Computed values

## Ge3 Si1 Zr5 (#193)
r²SCAN results
net magnetic moment μ: 0.0 μ_B/atom

## Cs2AgBiBr6 (Fm-3m)
rev-vdW-DF2 results
net magnetic moment μ: 0.0 μ_B/atom

## Cs3 S4 Ta1 (#36)
r²SCAN results
net magnetic moment μ: 0.0 μ_B/atom

## Bi1 F6 Li1 Rb2 (#225)
r²SCAN results
net magnetic moment μ: 0.0 μ_B/atom

## Al2AsP (I-42d)
r2SCANh results
net magnetic moment μ: 0.0 μ_B/atom

## F12 Mn4 Rb3 (#229)
r²SCAN results
net magnetic moment μ: 1.0 μ_B/atom

## pyrargyrite (Ag₃SbS₃)
PBEsol results
net magnetic moment μ: 0.0 μ_B/atom

## N3 V2 (#164)
r²SCAN results
remark: the magnetic order is undecided
net magnetic moment μ: 0.2 μ_B/atom

## RbBr7 (Cm)
r2SCAN+rVV10 results
net magnetic moment μ: 0.0 μ_B/atom

## F8 Li2 V3 (#166)
r2SCAN+rVV10 results
net magnetic moment μ: 0.0 μ_B/atom

## NdAuSb (P63/mmc)
PBE results
remark: 4f moments left out
net magnetic moment μ: 0.0 μ_B/atom

## MnClF (Pmn21)
r2SCAN+U results
net magnetic moment μ: 0.0 μ_B/atom